Simulation summary

Mg₃AsP (P3m1) was studied in HSE06, where its calculated minimum vertical gap between the valence and conduction bands equals 2.18 eV. CaV₂O₅ (Pmmn) was studied in HSE06, where its calculated minimum vertical gap between the valence and conduction bands equals 3.33 eV. Gd₃LuTi₄O₁₄ (R-3m) was studied in HSE06, where its calculated minimum vertical gap between the valence and conduction bands equals 4.48 eV. Within HSE06, Rb₃La₂Ta₃O₁₂ (Ia-3d) is found to have a calculated minimum vertical gap between the valence and conduction bands of 6.04 eV, a calculated energy gap including spin-orbit interaction of 6.02 eV, a crystal density of 5.61 g/cm³ and an energy relative to competing phases of 35 meV per atom. Within HSE06, AgCu3I4 (Pmn21) is found to have a calculated minimum vertical gap between the valence and conduction bands of 2.53 eV. Within HSE06, Zr3Sn7O20 (P2/m) is found to have a calculated minimum vertical gap between the valence and conduction bands of 3.16 eV, a calculated energy gap including spin-orbit interaction of 3.16 eV, a crystal density of 6.44 g/cm³ and an energy relative to competing phases of 18 meV per atom. Within HSE06, Cs2NaYH3F3 (P4/mmm) is found to have a calculated minimum vertical gap between the valence and conduction bands of 4.52 eV and a calculated energy gap including spin-orbit interaction of 4.41 eV. MnGe₂O₆ (P4₂/mnm) was studied in HSE06, where its calculated minimum vertical gap between the valence and conduction bands equals 3.20 eV and its calculated energy gap including spin-orbit interaction equals 3.00 eV.